DFT results

compound & symmetry & case & functional & remark & result \\
\hline
cadmium titanium sulfide Cd$_{2}$TiS$_{4}$ & I$\bar{4}$2m & (101)-oriented surface & r2SCAN+rVV10 & - & VBM depth below vacuum (semi-local functional) 6.83 eV; electron affinity (semilocal DFT) 5.05 eV \\
rubidium calcium arsenide RbCaAs & P4/nmm & (001)-oriented surface & r2SCAN+rVV10 & - & VBM depth below vacuum (semi-local functional) 2.49 eV; electron affinity (semilocal DFT) 0.43 eV \\
(0001) Mo$_{3}$Se$_{2}$S$_{20}$ surface & P1 & against: water & r2SCAN+rVV10 & - & VBM depth below vacuum (semi-local functional) 6.00 eV; electron affinity (semilocal DFT) 4.28 eV \\
LiCaTeI & P-3m1 & (11-20) surface, atoms: as cut, against: InP & r2SCAN+rVV10 & - & VBM depth below vacuum (semi-local functional) 4.96 eV; electron affinity (semilocal DFT) 1.81 eV; semilocal CBO vs. InP 2.51 eV; semilocal valence band offset (hole barrier) from InP -0.42 eV; limiting barrier height for carriers from InP without a hybrid functional -0.42 eV \\
barium cadmium oxide Ba$_{2}$CdO$_{3}$ & Immm & (110)-oriented surface & r2SCAN+rVV10 & about 0.6 eV less on a face of like energy; the crystal distorts in a learned potential & VBM depth below vacuum (semi-local functional) 3.65 eV; electron affinity (semilocal DFT) 2.66 eV \\
Li2ZnSiSe4 & I-42m & (101) surface, against: water & r2SCAN+rVV10 & about 1.9 eV less on a face of like energy & VBM depth below vacuum (semi-local functional) 6.00 eV; electron affinity (semilocal DFT) 3.73 eV \\
V2Mo2O11 & C2/m & (001) surface & r2SCAN+rVV10 & - & VBM depth below vacuum (semi-local functional) 8.21 eV; electron affinity (semilocal DFT) 7.26 eV \\
cesium magnesium zinc arsenide Cs$_{3}$Mg$_{2}$ZnAs$_{3}$ & Pmmn & (001)-oriented surface & r2SCAN+rVV10 & - & VBM depth below vacuum (semi-local functional) 1.33 eV; electron affinity (semilocal DFT) 0.27 eV \\